Computed values

PBEsol on HSE06 geometries gives technetium on the hafnium site in m-hafnium oxide (charge +1, spin 1, about C1 symmetry, nucleus: Hf with 7 O at 2.03 to 2.24 Å, 3.41 Å from the atom with the most spin) a net spin on the atom (in its Voronoi cell) of 0.006 electrons.